First-principles data

Within HSE06 ΔSCF on r2SCAN+rVV10 geometries, a C atom (bonded to 3 H and C; 2.1 Å above the adsorbate-free surface's top heavy atom; one of 2 alike) of intact adsorbed SiH3(NiPr2) on clean monoclinic HfO2(-111) slab (surface coverage 0.76 nm⁻²) (remark: its lab check passed, but had no case like this; at best metastable, as a reacted form is lower) is found to have a core-level C 1s binding energy (from the vacuum level of the adsorbate-free surface, calibrated to one measured line) of 290.00 eV. Cl trapped at a vacancy of Ta in TaSi2 (P6222) (Cl next to 5 Si and 1 Ta) was studied in PBEsol on rescaled r2SCAN geometries (remark: not checked against measurements), where its binding energy of interstitial Cl to the vacancy (positive if they attract, without zero-point energy) equals 4.25 eV and its binding energy of interstitial Cl to the vacancy (positive if they attract, with zero-point energy from r2SCAN) equals 4.25 eV. Within LAK on r2SCAN geometries, an H atom (neighbours Ga at 1.56 Å (which has 2 O), Ga at 1.96 Å (4 O); nearest O at 2.30 and 2.50 Å) at an O vacancy with one H 2.5 Å away (charge 0; as H on metal; the missing O was bonded to 1 Ga and 2 Zn; the metals nearest to the vacant site are Ga at 1.6 Å, Zn at 1.7 Å, Zn at 2.3 Å, Ga at 3.2 Å and Ga at 3.4 Å) in amorphous Ga-Zn oxide (Ga:Zn = 1:1) (remark: a learned potential made the glass; this form is never the stable one in HSE06) is found to have a net s spin on the atom (in its PAW sphere) of 0.037 electrons. Re at the Al position (Re_Al) in alpha-aluminum(III) oxide (charge +1, spin 3/2, about C3 symmetry, nucleus: Al with 6 O at 1.85 to 1.98 Å, 3.53 Å from the atom with the most spin, mean of 3 alike) was studied in PBEsol on HSE06 geometries, where its net spin on the atom (in its Voronoi cell) equals 0.005 electrons. An O atom (neighbours Ga at 1.85 Å (which has 4 O), Ga at 1.91 Å (5 O), Ga at 2.05 Å (5 O); 2.34 Å from the defect) at an O vacancy (charge +2; the missing O was bonded to 1 In and 2 Ga; nearest metals Ga at 2.1 Å, Ga at 2.3 Å, Ga at 2.5 Å, In at 2.9 Å and Ga at 2.9 Å) in amorphous In-Ga-Zn oxide (In:Ga:Zn = 1:4:1) was studied in r2SCAN with a full core hole (remark: such values missed their lab check; a learned potential made the glass), where its shift of the onset of the O K-edge absorption (relative to the same atom without the defect) equals -0.58 eV and its shift of the centroid of the O K-edge absorption (relative to the same atom without the defect) equals -0.29 eV. the Al(001)/P4mm-BaTiO3(001)/Al(001) junction in short circuit (16 cation planes thick, ending in TiO2 below and BaO above, fcc Al strained to fit the film, started as one domain, polarized away from the top interface, at the interface that the polarization points toward) was studied in r2SCAN+rVV10 (remark: not checked against measurements; an electrode reconstructed), where its distance from the film's outermost cations to the electrode's first plane equals 2.03 Å, its buckling of the electrode's first plane equals 0.01 Å, its Bader charge of the nearer half of the electrode equals 6.14 e/nm², its mean Bader charge of the film's outermost O equals -1.47 e and its greatest height of the film's O beyond its outermost cations equals 0.14 Å. the intermediate in the aqueous oxidation of the Si-Si bond of SiF3-SiH2BH3⁻ (a cluster model of boron-doped silicon) by HO2⁻ (3 further explicit waters, etchant at 1 mol/L, multistep oxidation; at this point: adduct) was studied in B3LYP-D4/C-PCM (remark: continuum solvation is poor at so high a charge), where its Si-Si distance (bond to the leaving group) equals 2.358 Å, its Si-O distance (new bond) equals 1.794 Å and its angle between the new bond and the bond to the leaving group equals 88 degrees. the reaction Ir(EtCp)(cod)* + H* → Ir(cod)* + EtCpH* on Ir(100) (EtCpH: 1-ethylcyclopentadiene, cod: 1,5-cyclooctadiene) was studied in harmonic transition-state theory on optB88-vdW//rev-vdW-DF2 (remark: the same calculation in rev-vdW-DF2 missed its lab check on barriers; the path may rise further; only an estimate, as no saddle converged), where its log10 of the forward rate constant in s⁻¹ (200 °C, per site at unit coverages) equals 8.0, its log10 of the forward rate constant in s⁻¹ (300 °C, per site at unit coverages) equals 8.8, its log10 of the forward rate constant in s⁻¹ (400 °C, per site at unit coverages) equals 9.3 and its log10 of the backward rate constant in s⁻¹ (300 °C, per site at unit coverages) equals -18.3.